Simulation summary

compound & symmetry & case & functional & remark & result \\
\hline
sinoite (disilicon dinitride oxide) & - & substitutional carbon impurity at the silicon site & r²SCAN with HSE06 band edges & - & no. of unpaired electrons for defect charge +1 1; no. of unpaired electrons for defect charge 0 0.00; no. of unpaired electrons for defect charge -2 0.00 \\
Y2SiO5 & P21/c & Al on Si's site & r²SCAN with HSE06 band edges & further charges may be stable & no. of unpaired electrons for defect charge 0 1; no. of unpaired electrons for defect charge -1 0.00 \\
Zn$_4$O(AsO$_4$)$_2$ & P2$_1$/c & substitutional silicon impurity at the arsenic site, Wyck. 4e, frac. coords [0.0, 0.52, 0.21] & r²SCAN with HSE06 band edges & further charges may be stable & no. of unpaired electrons for defect charge 0 1; no. of unpaired electrons for defect charge -1 0.00 \\
Ta$_2$PdS$_6$ & C2/m & substitutional manganese impurity at the tantalum site & r²SCAN+rVV10 with HSE06 band edges & further charges may be stable & no. of unpaired electrons for defect charge 0 2 \\
HgCd$_2$SeS$_2$ & Cmc2$_1$ & substitutional lithium impurity at the mercury site & r²SCAN+rVV10 with HSE06 band edges & further charges may be stable & no. of unpaired electrons for defect charge 0 1; no. of unpaired electrons for defect charge -1 0.00 \\
SrCuSb & P6$_3$/mmc & substitutional lanthanum impurity at the strontium site & r²SCAN+rVV10 with HSE06 band edges & - & no. of unpaired electrons for defect charge +1 0.00; no. of unpaired electrons for defect charge 0 1 \\
CdBeSe$_2$ & Pna2$_1$ & beryllium vacancy & r²SCAN with HSE06 band edges & further charges may be stable & no. of unpaired electrons for defect charge 0 0.00; no. of unpaired electrons for defect charge -1 1; no. of unpaired electrons for defect charge -2 0.00 \\
CuPt-ordered InAs$_{0.5}$P$_{0.5}$ & R3m & arsenic-on-indium antisite, crystallographic site 3a located at 0, 0, 0 & r²SCAN+rVV10 with HSE06 band edges & further charges may be stable & no. of unpaired electrons for defect charge +2 0.00; no. of unpaired electrons for defect charge +1 1; no. of unpaired electrons for defect charge 0 0.00 \\